First-principles data

Compound, Method, Stretched Al-Cl bond length in the TS geometry (bond breaking) [angstrom], "ν‡ (magnitude of the imaginary frequency, fixed slab) [1/cm]", Zero-point vibrational energy correction to the forward reaction barrier [eV]
reaction Al(CH3CH(CH2)CH3)Cl* → Al(CH3CH(CH2)CH3)* + Cl* on Al/Cu-terminated η2-CuAl(001) (axes b < c < a), rev-vdW-DF2, 3.21, 77, -0.01